Calculated properties

- intermetallic MnRhAu2 (space group P4/mmm): r2SCAN meta-GGA shortest Au–Au distance 2.80 Å, shortest Mn–Rh distance 2.80 Å